Calculated properties

When ZrTi2VC4 (C2/m) ((001) in-plane biaxial strain of -3.6%) is calculated with GFN1-xTB (tight binding), the volume is 9.4 Å³ per atom.
When Cu2CdCl4 (I-42m) is calculated with GFN1-xTB (tight binding), the volume is 24.2 Å³ per atom.